calcium iron arsenide (CaFe2As2) (I4/mmm, #139), (001)-oriented surface / r2SCAN / surface energy per unit area 0.6 J/m2
ZnGa3Ge2As3Te (P-3m1, #164) / r2SCAN / atomic volume 24 Å³ per atom